{"formula": "La solute at the Σ5(310)[001] STGB in fcc Cu", "case": "most compressed Cu substitutional site, solute coverage 1/0.81 nm⁻²", "xc": "DFT-r2SCAN", "remark": "this method missed its lab check; the solute relaxes over 1 Å off that site", "segregation energy from a substitutional site in bulk Cu (negative if bound) [eV]": -1.56}